## fcc cobalt, magnetic ordering: ferromagnetic
LDA results
net magnetic moment: 1.52 μB per atom
experiment: Co (fcc, Fm-3m): saturation moment per atom = 1.7 μB (bulk phase value)

## orthorhombic ordered Ta$_{0.5}$Nb$_{0.5}$O$_2$ in Pmmm
vdW-DF-C09 results
density of states within about 0.4 eV of the Fermi level: 0.414 states/eV per atom

## cubic Co$_3$Ir in Pm$\bar{3}$m
PW91 results
net magnetic moment: 0.98 μB per atom

## orthorhombic AuNi$_2$Mn in Pmm2
PBE results
density: 11.42 g/cm³
mean distance to the nearest neighbour: 2.519 Å
lattice constant a: 2.783 Å
lattice constant b: 3.542 Å
lattice constant c: 5.444 Å
mean distance from the Ni site to its first shell of neighbours: 2.693 Å

## TaNbMoSi6 in P2, +1% uniaxial strain along [001]
PBEsol results
lattice constant a: 4.705 Å
lattice constant b: 6.519 Å
lattice constant c: 4.780 Å
density: 7.040 g/cm³
mean distance to the nearest neighbour: 2.548 Å
shortest distance from Si to its first shell of neighbours: 2.532 Å

## trigonal In$_3$As$_2$Sb in P3m1, +3.6% shear, axes [1$\bar{1}$00] and [0001]
PBE results
calculated band gap: 0.00 eV

## tetragonal rubidium tetrafluoroferrate(III) (RbFeF$_4$) in P4/mmm, (001)-plane biaxial strain: +3%, cell clamped out of plane
PBEsol results
energy relative to the unstrained cell: 12.83 meV/atom
mean in-plane stress, positive in tension: 3.888 GPa

## Sn2SSe3 in P-3m1, -0.5% biaxial strain in the (0001) plane
PBE+D3(BJ) results
mean electron effective mass: 0.29 electron masses

## cubic CdY$_2$Se$_4$ in Fd$\bar{3}$m
RPBE results
calculated smallest direct gap: 0.642 eV

## Cd2GaTaBi4 in Pmm2
LDA results
volume: 33.4 Å³ per atom

## tetragonal Mo$_3$Nb$_3$C$_4$ in P4mm, under biaxial strain of +0.8% in the (001) plane
r2SCAN results
density of states within about 0.2 eV of the Fermi level: 0.454 states/eV per atom
energy relative to the unstrained cell: 2.659 meV/atom
mean in-plane stress, positive in tension: 4.434 GPa

## rock-salt titanium mononitride, +1.5% shear, axes [001] and [110]
LDA (VWN) results
density of states within about 0.2 eV of the Fermi level: 0.423 states/eV per atom
mean Fermi velocity: 6.997 10⁵ m/s